HSE run on an N dangling bond (backed by three Ga) with added H near the interface of SiO2 on the polar faces of Al0.25Ga0.75N, 1.1 Å into the Al0.25Ga0.75N from interface 2, the N face, (000-1), of Al0.25Ga0.75N against SiO2 (remark: one site in one model; a lower structure may be missing; not checked against measurements) finished: binding energy (positive if bound) relative to interstitial H 4.8 Å into the Al0.25Ga0.75N (Fermi level at mid-gap of Al0.25Ga0.75N) = 3.16 eV, binding energy (positive if bound) relative to interstitial H 4.8 Å into the Al0.25Ga0.75N (Fermi level at the CBM of Al0.25Ga0.75N) = 1.75 eV